Simulation summary

Formula & Symmetry & System & Theory & Remark & Result \\
\hline
Ti$_{3}$Fe$_{4}$Ga intermetallic & P4/mmm, no. 123 & biaxial ε$_{∥}$ = +1.5%, (001) plane & PBEsol & doubtful & density of electronic states g(E) within roughly 0.2 eV on either side of the Fermi level 0.626 states/eV per atom \\
Hf$_{4}$Ru$_{5}$In intermetallic & P4/mmm, no. 123 & - & optB88-vdW & - & density of electronic states g(E) within roughly 0.2 eV on either side of the Fermi level 0.234 states/eV per atom \\
SnZrMoS6 & P3m1 & - & LDA & - & density of electronic states g(E) within roughly 0.2 eV on either side of the Fermi level 0.239 states/eV per atom \\
scandium palladium antimonide Sc$_{2}$PdSb$_{3}$ & P$\bar{4}$m2, no. 115 & biaxial ε$_{∥}$ = +1.5%, (001) plane & LDA & - & density of electronic states g(E) within roughly 0.2 eV on either side of the Fermi level 0.713 states/eV per atom \\
tantalum molybdenum carbide Ta$_{4}$Mo$_{2}$C$_{3}$ & P3m1, no. 156 & keeping the Ta$_{4}$Cr$_{2}$C$_{3}$ lattice & HSE06 & - & density of electronic states g(E) within roughly 0.2 eV on either side of the Fermi level 0.246 states/eV per atom; arithmetic mean of the Voigt and Reuss shear moduli 193.5 GPa; Hill-averaged Young's modulus 496.3 GPa; c$_{11}$ 649.7 GPa; c$_{12}$ 222.6 GPa; c$_{13}$ 245.6 GPa \\
Y$_{2}$Ru$_{3}$Cu intermetallic & R$\bar{3}$m, no. 166 & biaxial ε$_{∥}$ = +2.4%, (0001) plane & r2SCAN & - & density of electronic states g(E) within roughly 0.2 eV on either side of the Fermi level 1.096 states/eV per atom; elastic strain energy 17.77 meV/atom; mean in-plane stress σ$_{∥}$ (positive = tensile) 6.419 GPa \\
FeIr2Zn & P4/mmm & - & PBEsol & not the ground state & density of electronic states g(E) within roughly 0.2 eV on either side of the Fermi level 0.882 states/eV per atom; Fermi-surface average of v$_{F}$ 3.874 10⁵ m/s; spin polarization near the Fermi level 17.65 %; arithmetic mean of the Voigt and Reuss shear moduli 109.6 GPa; Hill-averaged Young's modulus 286.3 GPa; c$_{11}$ 430.9 GPa \\
Fe$_{3}$Pt$_{2}$Co$_{3}$ intermetallic & P$\bar{4}$m2, no. 115 & - & PBEsol & - & density of electronic states g(E) within roughly 0.2 eV on either side of the Fermi level 1.062 states/eV per atom; spin polarization near the Fermi level -42.66 %; maximum spin magnetic moment on a single atom 2.675 μ_B \\
zirconium tantalum carbide ZrTa$_{3}$C$_{4}$ & Pm$\bar{3}$m, no. 221 & keeping the Ta$_{3}$MoC$_{4}$ lattice & TM & - & density of electronic states g(E) within roughly 0.2 eV on either side of the Fermi level 0.270 states/eV per atom \\
V$_{6}$RhPd intermetallic & Pm$\bar{3}$, no. 200 & - & LDA & - & density of electronic states g(E) within roughly 0.2 eV on either side of the Fermi level 1.179 states/eV per atom \\
Mo1 S2 Se4 Sn2 & P3m1, no. 156 & under 3 GPa & rev-vdW-DF2 & - & density of electronic states g(E) within roughly 0.2 eV on either side of the Fermi level 0.212 states/eV per atom \\
Ru$_{3}$Ga intermetallic & Fm$\bar{3}$m, no. 225 & keeping the Co$_{3}$Ga lattice & BEEF-vdW & - & density of electronic states g(E) within roughly 0.2 eV on either side of the Fermi level 1.115 states/eV per atom; Fermi-surface average of v$_{F}$ 2.150 10⁵ m/s \\